PBEsol predicts that tetragonal Ir3Ga (No. 140) has an electronic density of states near the Fermi level (within about 0.2 eV) of 0.866 states/eV per atom, a G_VRH of 105.8 GPa, a Young's modulus (Voigt–Reuss–Hill average) of 284.8 GPa, a C11 of 466.8 GPa, a C12 of 223.5 GPa and a C13 of 237.7 GPa.
WC gives TaNi6Zn (P-6m2) an electronic density of states near the Fermi level (within about 0.2 eV) of 0.657 states/eV per atom.
WC predicts that tetragonal Nb2Pt (No. 140) (+0.8% isotropic strain within the (001) plane) has an electronic density of states near the Fermi level (within about 0.2 eV) of 0.963 states/eV per atom.
MS1 gives half-Heusler CoNbSb (No. 216) (lattice parameters set to CoZnSb values) an electronic density of states near the Fermi level (within about 0.2 eV) of 1.170 states/eV per atom, a mean Fermi velocity ⟨vF⟩ of 2.692 10⁵ m/s and a largest on-site spin moment of 0.001 μB.
r2SCAN+rVV10 gives tetragonal MoCu2Ni (No. 123) (lattice parameters set to MoRu2Ni values) an electronic density of states near the Fermi level (within about 0.2 eV) of 0.565 states/eV per atom, a mean Fermi velocity ⟨vF⟩ of 3.107 10⁵ m/s, a degree of spin polarisation around EF of -44.26 % and a largest on-site spin moment of 1.542 μB.
rev-vdW-DF2 gives trigonal CuRh2 (No. 164) (lattice parameters set to IrRh2 values) an electronic density of states near the Fermi level (within about 0.2 eV) of 1.270 states/eV per atom and a mean Fermi velocity ⟨vF⟩ of 3.560 10⁵ m/s.
LDA gives tetragonal Mg2TiSn (No. 123) an electronic density of states near the Fermi level (within about 0.2 eV) of 0.537 states/eV per atom and a mean Fermi velocity ⟨vF⟩ of 4.172 10⁵ m/s.
r2SCAN predicts that trigonal Ge3Si2C (No. 156) (+0.8% isotropic strain within the (11-20) plane) has an electronic density of states near the Fermi level (within about 0.2 eV) of 0.062 states/eV per atom, a strain energy of 1.574 meV/atom and an average in-plane stress (tensile positive) of 1.706 GPa.
r2SCAN gives rhombohedral Ti2NiAl3 (No. 166) (remark: doubtful: a missing or small moment may come from starting with too little spin, or none) an electronic density of states near the Fermi level (within about 0.2 eV) of 0.925 states/eV per atom.
r2SCAN+SOC gives rhombohedral In4NSb3 (No. 160) an electronic density of states near the Fermi level (within about 0.2 eV) of 0.148 states/eV per atom.
r2SCAN gives WC-type MoN (under +0.75% shear between [1-100] and [11-20]) an electronic density of states near the Fermi level (within about 0.2 eV) of 0.533 states/eV per atom, a mean Fermi velocity ⟨vF⟩ of 6.451 10⁵ m/s, a strain energy of 0.408 meV/atom and a τ of 1.741 GPa.
PBEsol gives cubic ZrRh3 (No. 221) (lattice parameters set to TiRh3 values) an electronic density of states near the Fermi level (within about 0.2 eV) of 0.782 states/eV per atom, a mean Fermi velocity ⟨vF⟩ of 4.881 10⁵ m/s, a direction-averaged Drude plasma frequency of 6.629 eV and an orientationally averaged ρλ figure of merit of 6.659 10⁻¹⁶ Ω m².
LDA predicts that CuZn3Te4 (P-43m) (+2% biaxial strain in the (110) plane, other dimensions held) has an electronic density of states near the Fermi level (within about 0.2 eV) of 0.494 states/eV per atom, a strain energy of 8.439 meV/atom and an average in-plane stress (tensile positive) of 2.373 GPa.
HSE06 predicts that rhombohedral BaSrZnAl (No. 160) has an electronic density of states near the Fermi level (within about 0.2 eV) of 0.951 states/eV per atom and a mean Fermi velocity ⟨vF⟩ of 2.643 10⁵ m/s.
rVV10 gives orthorhombic GeSe (No. 63) an electronic density of states near the Fermi level (within about 0.2 eV) of 0.148 states/eV per atom.
r2SCAN+SOC gives τ-MnAl (No. 123) (ε_biax = -2.4% in the (110) plane, all other strains zero) an electronic density of states near the Fermi level (within about 0.2 eV) of 0.479 states/eV per atom, a largest on-site spin moment of 2.711 μB and a largest magnitude of the atomic orbital moment μL of 0.014 μB. As measured, unstrained MnAl (τ, P4/mmm) has an ordered moment of 1.94 μB (for Mn).
HSE06 predicts that hexagonal CuAl5 (No. 189) has an electronic density of states near the Fermi level (within about 0.2 eV) of 0.326 states/eV per atom.
AM05 gives monoclinic Ta2Ti4CN2 (No. 5) an electronic density of states near the Fermi level (within about 0.2 eV) of 0.702 states/eV per atom.
r2SCAN gives Nb5Cr (Cmmm) an electronic density of states near the Fermi level (within about 0.2 eV) of 1.227 states/eV per atom.
HSE06 predicts that hexagonal V2NP (No. 194) has an electronic density of states near the Fermi level (within about 0.2 eV) of 0.513 states/eV per atom, a G_VRH of 102.5 GPa, a Young's modulus (Voigt–Reuss–Hill average) of 269.2 GPa, a C11 of 314.6 GPa, a C12 of 146.4 GPa and a C13 of 235.5 GPa.
LAK predicts that orthorhombic Ru2PtNi (No. 65) (ε_biax = +2.4% in the (100) plane, all other strains zero) has an electronic density of states near the Fermi level (within about 0.2 eV) of 1.564 states/eV per atom, a mean Fermi velocity ⟨vF⟩ of 3.424 10⁵ m/s, a strain energy of 24.93 meV/atom and an average in-plane stress (tensile positive) of 11.39 GPa.
PBEsol predicts that tetragonal RuPt (No. 129) has an electronic density of states near the Fermi level (within about 0.2 eV) of 0.855 states/eV per atom, a mean Fermi velocity ⟨vF⟩ of 5.375 10⁵ m/s, a direction-averaged Drude plasma frequency of 7.516 eV, an in-plane Drude plasma frequency of 8.220 eV, a c-axis Drude plasma frequency of 5.857 eV and an orientationally averaged ρλ figure of merit of 5.527 10⁻¹⁶ Ω m².
LDA (VWN) gives cubic CaCuAgIn (No. 216) an electronic density of states near the Fermi level (within about 0.2 eV) of 0.452 states/eV per atom and a mean Fermi velocity ⟨vF⟩ of 7.753 10⁵ m/s.
r2SCAN predicts that rhombohedral SrNiZnGa (No. 160) has an electronic density of states near the Fermi level (within about 0.2 eV) of 0.533 states/eV per atom and a mean Fermi velocity ⟨vF⟩ of 4.518 10⁵ m/s.